DFT results

[r²SCAN on r²SCAN+rVV10 geometries] hydroxylated monoclinic HfO2(-111), with 2.3 terminal OH and 2.3 bridging OH per nm², surface O atom (bonded to 2 Hf, and to Hf of the adsorbate; 0.7 Å below the adsorbate-free surface's top heavy atom) beside the adsorbed product of the step O-H* + O-Hf(NEt2)3* → (O)2Hf(NEt2)2* + HNEt2 (earlier: Hf(NEt2)4 binds at O-H and loses NEt2 as HNEt2), coverage 0.76 per nm² (remark: the product may have lower forms): net Bader charge of the oxygen atom in the ground state = -1.28 e, final-state Bader charge of O, including the core-hole charge = -0.78 e
[r²SCAN on r²SCAN+rVV10 geometries] (101) surface of α-cristobalite SiO2 with a single-silanol density of 4.9 nm⁻², O atom (in C8H21HfN2O2; bonded to C and Hf) of the adsorbed product of the step O-Hf(NEtMe)3* + glycol → O-Hf(NEtMe)2(OCH2CH2OH)* + HNEtMe (earlier: Hf(NEtMe)4 binds at O-H and loses NEtMe as HNEtMe), coverage 0.61 × 10¹⁴ cm⁻² (remark: the product may have lower forms): net Bader charge of the oxygen atom in the ground state = -1.24 e, final-state Bader charge of O, including the core-hole charge = -0.71 e, number of electrons gained by the adsorbate on core-hole formation from Bader analysis, which overestimates the charge transfer = 0.14
[r²SCAN on r²SCAN+rVV10 geometries] hydroxyl-terminated α-Al2O3(0001) at a bridging OH coverage of 15.3 nm⁻², surface O atom (bonded to H and Al, and to Al of the adsorbate; donating 2 H bonds to O; 0.2 Å above the adsorbate-free surface's top heavy atom) beside the adsorbed product of the step O-H* + O-AlMe(OiPr)* → (O)2Al(OiPr)* + CH4 (earlier: AlMe2(OiPr) monomer binds at O-H and loses Me as CH4), coverage 0.73 × 10¹⁴ cm⁻² (remark: the product may have lower forms): net Bader charge of the oxygen atom in the ground state = -1.55 e, final-state Bader charge of O, including the core-hole charge = -0.95 e